First-principles data

[r2SCAN+D3(BJ)] Ge₃SSe₅ (space group P31m), same cell size and shape as Pt₃SSe₅: density of states within about 0.2 eV of the Fermi level = 0.217 states/eV per atom, shear modulus (Hill average) = 18.72 GPa, Young's modulus (Hill average) = 50.83 GPa, elastic constant C11 = 117.4 GPa, elastic constant C12 = 48.41 GPa, elastic constant C13 = 54.79 GPa